DFT results

With PET-OMAD-S (machine-learned potential), we obtain for MoP<sub>2</sub> (Cmc2<sub>1</sub>) a volume per atom of 14 Å³/atom. Calculations on neutral Li<sub>i</sub> in AsO<sub>6</sub>Sr<sub>2</sub>Y (R-3) (supercell size: 30 atoms) with M11 (remark: doubtful: the run may have ended in a false, metastable or unconverged electronic or spin state) yield a calculated widest band gap in the vicinity of the Fermi level of 4.893 eV, a calculated E<sub>LUMO</sub> − E<sub>HOMO</sub> of 0.000 eV, a M<sub>tot</sub> per cell of 0.500 μB and a maximum spin magnetic moment on a single atom of 0.132 μB.